Calculated properties

Formula  Symmetry  Method  Mean atomic volume [Å³ per atom]
Si<sub>3</sub>Te<sub>2</sub>Se  P-3m1, No. 164  r2SCAN+rVV10  22.6
Ti<sub>2</sub>Co<sub>5</sub>SiB<sub>2</sub>  P4/mbm, No. 127  r2SCAN  10.2